RPBE predicts that In diffusion along the Σ3 (112)[1-10] symmetric tilt grain boundary in bcc Mo (remark: the same calculation in r2SCAN missed its lab check) has an energy of substitutional In relative to the lowest-energy In configuration there of 0.00 eV and an E(In_Mo + V_Mo pair) − E(most stable In state there) of 1.93 eV.